First-principles data

With r2SCAN+rVV10, we obtain for the band of the Si-O stretch of OH bonded to Si (mixed with the bend of OH bonded to Si; the lower in wavenumber of 2 such; one mode per cell) at the reacting site after the step O-H* + Si(nPr)Cl3 → O-Si(nPr)Cl2* + HCl on amorphous SiO2 with 4.1 OH per nm² (1.5 nm² cell) (remark: one small patch, and a learned potential made the glass; the product may have lower forms) an average length of the stretching bonds of 1.627 Å, a bond-parallel Cartesian force constant k$_{∥}$ between the two bonded atoms of 26.4 eV/Å² and a fraction of the band's vibrational character from the assigned motion of 35 %.